Simulation summary

Calculations on Sn2Si6CGe7 [P3m1] with PET-OMat-S (machine-learned potential) yield a wavenumber of the lowest-lying optical phonon at the Brillouin zone centre (negative if imaginary) of 18.11 cm-1.